With HSE06, we obtain for interstitial Hf in monoclinic HfO2 (space group P21/c) (charge -1, spin 1/2, about C1 symmetry, nucleus: Hf with 6 O at 2.11 to 2.50 Å and 3 Hf at 2.61 to 2.84 Å, part of the defect and with the most spin) (remark: hardly checked against measurements for such a metal; the orbital term is left out, and may be large; the isotropic part lacks core polarization) an A_iso(¹⁷⁷Hf) of 139 MHz and a dipolar ¹⁷⁷Hf hyperfine coupling constant T (A∥ = a_iso + 2T) of 29.0 MHz.